Calculated properties

DFT-r2SCAN predicts that Y4AuGe8 in Pmm2 has a states at the Fermi level of 0.27 per eV per atom. DFT-r2SCAN predicts that La2AuZn4Al3 in P-4m2 has a states at the Fermi level of 0.37 per eV per atom. DFT-r2SCAN gives Ag2Zn2Ga7 in C2/c a states at the Fermi level of 0.29 per eV per atom. DFT-r2SCAN gives K3Cd16 in P4/nnc a states at the Fermi level of 0.36 per eV per atom. DFT-r2SCAN predicts that TaCoRhGa in F-43m has a states at the Fermi level of 0.14 per eV per atom. DFT-r2SCAN predicts that Hf2ZrC3 in P-3m1 has a states at the Fermi level of 0.12 per eV per atom. DFT-r2SCAN gives Re3P4 in C2/m a states at the Fermi level of 0.36 per eV per atom. DFT-r2SCAN predicts that PrZn5 in P6/mmm has a states at the Fermi level of 0.33 per eV per atom. DFT-r2SCAN predicts that Rh2Ir2Pt in P-3m1 has a states at the Fermi level of 1.50 per eV per atom. r²SCAN+rVV10 predicts that La7GeBi2N2 in I4/mmm has a states at the Fermi level of 0.75 per eV per atom. DFT-r2SCAN predicts that skutterudite RhAs3 has a states at the Fermi level of 0.007 per eV per atom. DFT-r2SCAN gives LaVSi in P4/nmm a states at the Fermi level of 0.63 per eV per atom.